compound  symmetry  case  functional  remark  Seebeck coefficient at 900 K (doping 1e+18 per cm³) [μV/K]  Seebeck coefficient at 900 K (doping 1e+19 per cm³) [μV/K]  Seebeck coefficient at 900 K (doping 1e+20 per cm³) [μV/K]  Seebeck coefficient at 900 K (doping 1e+21 per cm³) [μV/K]
Ag3AsS3  R3c  holes  r2SCAN + spin-orbit coupling  -  572  376  190  52
SrCu4As2  R-3m  holes  r2SCAN + spin-orbit coupling  The undoped crystal's own electrons and holes change the coefficient by 10 μV/K or more up to 10²¹ per cm³ at 300 K, up to 10²¹ at 600 K and up to 10²¹ at 900 K, and the second set's often at heavier doping and lower temperature too. Those values, of which some even have their sign reversed, hang on the overlap, and on giving electrons and holes the same relaxation time. r2SCAN can close a real gap. HSE06 gives these bands no gap  -19  -19  -19  -11
wurtzite-stannite Cu2ZnSiS4  -  electrons in the conduction band  r2SCAN + spin-orbit coupling  -  -549  -358  -212  -119
CaGaO(BO3)  No. 37  holes in the valence band  HSE06 + spin-orbit coupling  The holes are so heavy that they may hop rather than move in bands, which the calculation assumes  886  687  489  288
NaNdSe2  No. 166  electrons in the conduction band  HSE06  -  -660  -462  -268  -106
Tm2O2S  No. 164  electrons in the conduction band  HSE06  -  -668  -470  -276  -114
Sb2F7  P21/m  holes  HSE06 + spin-orbit coupling  -  767  569  372  186
La2AuP2O  No. 12  electrons in the conduction band  HSE06 + spin-orbit coupling  -  -29  -64  -196  -86